formula; space group; system; theory; result
Ga2AlB2As5; R3m, no. 160; -; PET-OMat-S (machine-learned potential); bulk modulus B_0 78 GPa
GaBNP; P3m1, no. 156; (10-10) in-plane biaxial strain of -4.5%; r2SCAN meta-GGA; "energy difference ΔE with respect to the unstrained lattice 72.27 meV/atom; mean in-plane stress (negative in compression) -23.18 GPa"
OsO2; P42/mnm; +1.8% shear strain between [110] and [001]; HISS; electronic DOS in a window of about ±0.2 eV centered on the Fermi energy 0.118 states/eV per atom
Mg-Ta-In compound Mg2TaIn; P4/mmm, no. 123; -; SOGGA11; Debye temperature from elastic constants 309.4 K
SrLaAu2P2 (strontium lanthanum gold phosphide); P-3m1, no. 164; -1.2% [11-20] uniaxial strain; r2SCAN meta-GGA; lowest q = 0 optical phonon frequency ν_opt (minus sign if imaginary) 65.08 cm⁻¹
Ga4CN2O; I-42m, no. 121; same cell size and shape as Al4CN2O; r²SCAN+D4; calculated E_g 2.52 eV
Nb-Co-Ni compound Nb2Co5Ni; Cmmm, no. 65; -; r2SCAN meta-GGA; avg. distance from Ni to its 12 NNs 2.586 Å
Ru2GeSi; Fm-3m; -; r2SCAN meta-GGA; "electronic DOS in a window of about ±0.2 eV centered on the Fermi energy 0.170 states/eV per atom; average electron speed at the Fermi level 9.049 10⁵ m/s"
Ti-W-Co compound Ti4WCo3; P4/mmm, no. 123; -; rVV10; E_f -0.29 eV/atom
ordered Hf0.5Zr0.5GeO4; I-4m2, no. 119; (100) in-plane biaxial strain of +3%; PET-OMat-S (machine-learned potential); "energy difference ΔE with respect to the unstrained lattice 27.35 meV/atom; mean in-plane stress (negative in compression) 11.49 GPa"
Ba2Lu2O5 (barium lutetium oxide); P4/mmm, no. 123; P = 4 GPa; LDA (VWN); calculated E_g 1.90 eV
ordered Sc0.5Al0.25Ga0.25N; C2/m, no. 12; (001) in-plane biaxial strain of +2.4%; DFT (PBEsol); "energy difference ΔE with respect to the unstrained lattice 12.38 meV/atom; mean in-plane stress (negative in compression) 7.673 GPa"